vertical CdCl2/WSSe heterostructure of monolayers; r²SCAN+rVV10 with HSE06 band edges (remark: this method failed a lab check: barrier for holes); hole barrier from the lower sheet into the upper 3.72 eV